| formula | space group | theory | remark | direct-transition absorption onset at α = 1 × 10⁴ cm⁻¹ [eV] | calculated blueshift of the absorption onset from the bandgap [eV] | direct-transition absorption onset at α = 10 × 10⁴ cm⁻¹ [eV] | α_direct at λ = 589 nm [per μm] | maximum theoretical PV efficiency for a 0.5-micrometer-thick absorber (direct absorption only) [%] |
|---|---|---|---|---|---|---|---|---|
| C6H12O14P2Zn | P-1, triclinic | r2SCAN+rVV10 shifted to the HSE06 gap | - | 4.77 | 0.03 | 4.84 | 0.00 | 0.0 |
| Rb2Tl2ZnF6 | C2/m | r2SCAN shifted to the HSE06 gap | - | 5.11 | 0.41 | 5.38 | 0.00 | 0.0 |
| BaSi2O2N2 | Cmc21, orthorhombic | r2SCAN shifted to the HSE06 gap | - | 5.83 | 1.38 | 6.84 | 0.00 | 0.0 |
| Ba3H2As4O14 | C2/c, monoclinic | r2SCAN shifted to the HSE06 gap | - | 6.07 | 0.42 | 6.66 | 0.00 | 0.0 |
| K5NaI6 | C2/m, monoclinic | r2SCAN+rVV10 shifted to the HSE06 gap | - | 4.94 | 0.02 | 5.75 | 0.00 | 0.0 |
| CsCaPmCl6 | P-31c, trigonal | r2SCAN+rVV10 shifted to the HSE06 gap | 4f levels left out | 6.77 | 0.03 | 6.83 | 0.00 | 0.0 |
| K2(BF4)F2 | Cm, monoclinic | r2SCAN shifted to the HSE06 gap | - | 4.90 | 0.23 | 4.94 | 0.00 | 0.0 |
| Li2GaAlS4 | I-4, tetragonal | r2SCAN shifted to the HSE06 gap | - | 4.76 | 0.19 | 5.04 | 0.00 | 0.0 |
| C7H8ClCuN3O2 | P-1, triclinic | r2SCAN+rVV10 shifted to the HSE06 gap | - | 3.53 | 0.00 | 3.58 | 0.00 | 0.6 |
| TlSmMo2O8 | P4/nnc, tetragonal | r2SCAN shifted to the HSE06 gap | 4f levels left out | 4.64 | 0.08 | 4.98 | 0.00 | 0.0 |
| Na2AgPbF8 | Cmmm, orthorhombic | r2SCAN shifted to the HSE06 gap | - | 3.05 | 0.03 | 3.05 | 0.00 | 1.2 |
| Pb2(OH)2BrCl | Cm, monoclinic | r2SCAN shifted to the HSE06 gap | - | 3.61 | 0.02 | 4.50 | 0.00 | 0.8 |
| InGaF6 | P-31c, trigonal | r2SCAN shifted to the HSE06 gap | - | 7.15 | 0.27 | 7.69 | 0.00 | 0.0 |
| C2H8N10O4 | P21/c, monoclinic | r2SCAN+rVV10 shifted to the HSE06 gap | - | 4.85 | 0.08 | 4.88 | 0.00 | 0.0 |
| BaZnMo2O8 | P-3m1, trigonal | r2SCAN shifted to the HSE06 gap | - | 5.77 | 0.04 | 5.92 | 0.00 | 0.0 |
| C9H11Cl3N6Pt | P21/m | r2SCAN+rVV10 shifted to the HSE06 gap | - | 3.67 | 0.03 | 4.65 | 0.00 | 0.6 |
| Na3Y3ZrS8 | R-3m, rhombohedral | r2SCAN shifted to the HSE06 gap | - | 3.00 | 0.20 | 3.58 | 0.00 | 4.5 |
| MgVP4O12 | C2/c, monoclinic | r2SCAN+U shifted to the HSE06 gap | - | 4.77 | 0.88 | 8.67 | 0.00 | 0.0 |
| Cs2RbFe(CN)6 | P21/c | r2SCAN shifted to the HSE06 gap | - | 3.18 | 0.06 | 4.78 | 0.00 | 0.5 |
| Cs3KZn2Cl8 | P-3m1 | r2SCAN+rVV10 shifted to the HSE06 gap | - | 6.20 | 0.03 | 7.02 | 0.00 | 0.0 |
| MgSb2H2F14 | Pnma, orthorhombic | r2SCAN shifted to the HSE06 gap | - | 7.74 | 0.44 | 8.27 | 0.00 | 0.0 |
| Li2AgScI6 | R3, rhombohedral | r2SCAN+rVV10 shifted to the HSE06 gap | - | 3.11 | 0.03 | 3.24 | 0.00 | 3.3 |
| KBaScCl6 | P-31c, trigonal | r2SCAN+rVV10 shifted to the HSE06 gap | - | 5.65 | 0.04 | 5.70 | 0.00 | 0.0 |
| Sb2O(SO4)2 | P41212, tetragonal | r2SCAN shifted to the HSE06 gap | - | 5.83 | 0.17 | 5.89 | 0.00 | 0.0 |
| PbHF3 | P21/m | r2SCAN shifted to the HSE06 gap+SOC | - | 5.76 | 0.37 | 5.99 | 0.00 | 0.0 |
| C7H8N2O | P21, monoclinic | r2SCAN+rVV10 shifted to the HSE06 gap | - | 4.83 | 0.21 | 4.87 | 0.00 | 0.0 |
| K2Pb(SeO3)2 | R-3m, rhombohedral | r2SCAN shifted to the HSE06 gap+SOC | - | 4.48 | 0.44 | 4.48 | 0.00 | 0.0 |
| CeTh2O6 | P-3m1, trigonal | r2SCAN shifted to the HSE06 gap | - | 3.67 | 0.13 | 3.78 | 0.00 | 0.7 |
| scandium metaphosphate | Cc, monoclinic | r2SCAN shifted to the HSE06 gap | - | 7.45 | 0.11 | 7.58 | 0.00 | 0.0 |
| Ba11W4O23 | P1, triclinic | r2SCAN shifted to the HSE06 gap | - | 4.77 | 0.19 | 5.06 | 0.00 | 0.0 |
| NaLiCe2Br8 | P2/m, monoclinic | r2SCAN+U shifted to the HSE06 gap | - | 5.65 | 1.17 | 6.60 | 0.00 | 0.0 |
| C6H20Cl2N4O4S | C2/c | r2SCAN+rVV10 shifted to the HSE06 gap | - | 6.30 | 0.55 | 8.58 | 0.00 | 0.0 |